Crystal, Case, Method, Remark, Result
oxygen vacancy near the a-Al2O3/β-Ga2O3(-201) interface, "6.0 Å from interface 1 on the β-Ga2O3 side, 4-fold Ga-coordinated site", DFT-HSE06, one site in one model; a metastable level; this method missed its lab check, transition level above valence band of β-Ga2O3 (+2/+1) 3.59 eV; transition level below conduction band of β-Ga2O3 (+2/+1) 0.60 eV; transition level above valence band of amorphous Al2O3 (+2/+1) 2.90 eV; transition level below conduction band of amorphous Al2O3 (+2/+1) 2.54 eV; transition level above valence band of β-Ga2O3 (+1/0) 2.85 eV; transition level below conduction band of β-Ga2O3 (+1/0) 1.34 eV
oxygen vacancy near the a-SiO2/β-Ga2O3(-201) interface, "1.3 Å from interface 2 in a-SiO2, coordinated by 2 Si", DFT-r2SCAN, one site in one model; a metastable level in HSE06; the same calculation in HSE06 missed its lab check, transition level above valence band of β-Ga2O3 (+2/+1) 2.84 eV; transition level above valence band of β-Ga2O3 (+1/0) 2.00 eV